Computed values

At the r2SCAN level, a Zn atom (neighbours O at 1.94, 1.95, 1.98 and 2.17 Å; nearest metal In at 3.10 Å; 2.6 Å from the defect) at interstitial H (charge +1; as a hydroxyl; nearest metals Ga at 2.5 Å, Ga at 2.6 Å, Zn at 2.6 Å, In at 2.7 Å and Ga at 2.9 Å) in amorphous InGaZnO4 of low density (5.24 g/cm³) (remark: such values missed their lab check; a learned potential made the glass) shows a zinc-67 quadrupolar coupling C_Q of 19.9 MHz and an electric field gradient asymmetry parameter of 0.44.
At the HSE06 on r²SCAN geometries level, a Zn atom (bonded to 4 O; 3.49 Å from the defect) at interstitial H (charge -1; as H on metal; nearest metals Zn at 1.6 Å, Zn at 1.6 Å, In at 2.7 Å, Zn at 3.1 Å and Zn at 3.2 Å) in amorphous InGaZnO_x (In/Ga/Zn molar ratio 1/3/6) (remark: such values missed their lab check; a learned potential made the glass; usually not the lowest form at this charge; includes a lasting rearrangement of the glass) shows a zinc-67 quadrupolar coupling C_Q of -21.2 MHz.
At the HSE06 on r²SCAN geometries level, a Zn atom (bonded to 4 O; to 5 O without the defect; 2.37 Å from the defect) at an O vacancy holding one H (charge -1; as H on metal; the missing O was bonded to 1 In, 1 Ga and 2 Zn; nearest metals Zn at 1.6 Å, In at 1.6 Å, Zn at 2.1 Å, Zn at 2.4 Å and Ga at 2.9 Å) in amorphous InGaZnO_x (In/Ga/Zn molar ratio 1/1/4) (remark: such values missed their lab check; a learned potential made the glass; it may ionize in a larger cell; metals trap two of the electrons, and in HSE06 such forms are almost never as stable as charge +1) shows a zinc-67 quadrupolar coupling C_Q of 20.8 MHz.
According to HSE06 on r²SCAN geometries, a Zn atom (bonded to 4 O; to 5 O without the defect; 3.83 Å from the defect) at an O vacancy holding one H (charge +1; as H on metal; the missing O was bonded to 1 In and 4 Zn; nearest metals Zn at 1.8 Å, Zn at 2.2 Å, In at 2.2 Å, Zn at 2.6 Å and Zn at 2.7 Å) in amorphous In-Zn oxide (In:Zn = 1:5) (remark: such values missed their lab check; a learned potential made the glass) has a zinc-67 quadrupolar coupling C_Q of -19.2 MHz.
According to r2SCAN, a Zn atom (bonded to 4 O; 3.27 Å from the defect) at interstitial H (charge -1; as H on metal; nearest metals Zn at 1.8 Å, In at 1.9 Å, Zn at 3.0 Å, Zn at 3.1 Å and In at 3.2 Å) in amorphous InGaZnO_x (In/Ga/Zn molar ratio 4/2/3) (remark: such values missed their lab check; a learned potential made the glass; usually not the lowest form at this charge) has a zinc-67 quadrupolar coupling C_Q of -14.6 MHz and an electric field gradient asymmetry parameter of 0.28.